First-principles data

orthorhombic MgCo$_2$Mn$_2$O$_8$ [Imm2, orthorhombic], element: Co | PBEsol+U+V (U and V by linear response) | largest atomic magnetic moment from PBEsol+U+V: 2.83 μB